With r²SCAN, for one domain at 0 K, we obtain for Li2ZnSnS4 in #31 a magnitude of d_33 along [001] of 4.9 pC/N.
With Boltzmann equation in r²SCAN, we obtain for Al2GeTe in I-42d a mean κ_lat at T = 300 K obtained by solving the phonon Boltzmann equation with r2SCAN force constants of 22.35 W/m·K, a minimum principal component of κ_ph(300 K) from the BTE at the r²SCAN level of 21.46 W/m·K, a ratio of κ_L in the most conductive direction to that in the least conductive at 300 K (Boltzmann transport, r²SCAN) of 1.06, an average phonon broadening relative to mode frequency at 300 K from the BTE with the r2SCAN functional of 0.72 % and a wave-like tunneling fraction of the lattice thermal conductivity at 300 K from the Boltzmann transport equation with r2SCAN of 0.68 %.
With DFT-r2SCAN, we obtain for LiSrCu in Pnma a volumetric mass density of 3.50 g/cm³, an energy relative to competing phases of 78 meV/atom, a cohesion energy of 2.39 eV atom⁻¹ and a D(E_F) of 0.40 per eV per atom.
Calculations on Ga4SnSb2Te in #121 with r²SCAN+rVV10 yield a r2SCAN Boltzmann-transport lattice thermal conductivity κ_l along the best-conducting direction at 300 K of 14.96 W/m·K.
Calculations on LiLa3MnO7 in #11 with DFT-r2SCAN yield a magnetic moment per atom of 0.00 Bohr magnetons per atom.
Calculations on SiTeS in #57 with DFT-HSE06 yield a calculated direct band gap of 1.96 eV.
With r²SCAN+rVV10, we obtain for Zr3BiTe in #129 a B_0 of 46 GPa.
With r²SCAN with independent particles and HSE06's gap, at long wavelengths, we obtain for 4H-zinc sulfide an IPA birefringence Δn(0) in the static limit of 0.009 and a static refractive index in the independent-particle approximation of 2.28. As measured, ZnS (cubic) has a refractive index of 2.368 (wavelength not clearly stated). As measured, ZnS (wurtzite, P63mc) has a size of the birefringence of 0.004 (single crystal, at 1400 nm).
With r²SCAN, from the optical spectrum, we obtain for Ta2NbMoTe8 in Pm an ω_p,intra of 2.50 eV.
With DFT-r2SCAN, we obtain for the (331) face of L21 Cu2TiIn a surface formation energy of 1.59 J m-2.
With DFT-r2SCAN, we obtain for Zr6NiGa2 in P-62m a volumetric mass density of 6.90 g/cm³, an energy relative to competing phases of 11 meV/atom, a cohesion energy of 5.38 eV atom⁻¹ and a D(E_F) of 1.04 per eV per atom.
With Boltzmann equation in r²SCAN, we obtain for Ti5Al2CN2 in #160 (temperature: 300) (remark: without scattering by electrons; metallic, and in good metals electrons carry most of the heat; the lattice part leaves out scattering by electrons, so may be too high) a κ_l,avg at T = 300 K (r²SCAN) of 30.81 W/m·K, a minimum principal component of κ_ph(300 K) from the BTE at the r²SCAN level of 15.05 W/m·K and a ratio of κ_L in the most conductive direction to that in the least conductive at 300 K (Boltzmann transport, r²SCAN) of 2.57.
With r²SCAN+rVV10, we obtain for La2Te5 in #63 a V/N of 32.2 Å³ per atom.
Calculations on TlLaTiO4 in #129 with G0W0 with spin-orbit coupling yield a calculated energy band gap of 3.78 eV.
Calculations on Co13Ir2 in #2 with DFT-r2SCAN yield a V/N of 11.5 Å³ per atom.
Calculations on CrTiSbO6 in #102 (temperature: 300, mass of: Sb, mass: 50.0) with Boltzmann equation in r²SCAN+U, with Sb's mass set to 50 yield a r2SCAN+U BTE mode-averaged phonon linewidth normalized by frequency at 300 K with mass substitution on one element of 0.95 %, a coherence fraction κ_C/κ_L at 300 K (r2SCAN+U, BTE, one element's mass changed) of 2.33 %, a relative contribution of four-phonon processes to the scattering of heat-carrying modes at 300 K, from the r²SCAN+U Boltzmann transport equation with the atomic mass of one element modified of 3.4 % and a phonon mean free path at 50% cumulative lattice thermal conductivity at 300 K (BTE, r2SCAN+U, one element's mass changed) of 62.0 nm.